Formula & Space group & Case & Method & Magnetic moment per atom [μ_B/atom] \\
\hline
VAg$_5$Zn$_4$ & P4/mmm, tetragonal & - & DFT (PBEsol) & 0.0 \\
TiRhCoTl & I-4m2, tetragonal & - & OFR2 & 0.0 \\
WCr2PtC & P4/mmm & +1% biaxial strain in the (001) plane, other dimensions held & hybrid DFT (HSE06) & 0.1 \\
Pt$_2$Co$_5$Ni$_3$ & P3m1, trigonal & - & BEEF-vdW & 1.1 \\
Ag2MnSiS4 & I-42m & spins 120° spiral & DFT (PBEsol) & 0.0 \\
HfZr$_3$Co$_4$Ni$_4$In$_4$ & P-43m, cubic & - & PBEsol+SOC & 0.2 \\
MnRhCl$_6$ & C2, monoclinic & parallel (FM) spin order & DFT (PBEsol) & 0.5 \\
Co3Pd4Ni & Pmm2 & +1% uniaxial strain along [010], other dimensions held & DFT (r2SCAN) & 1.0 \\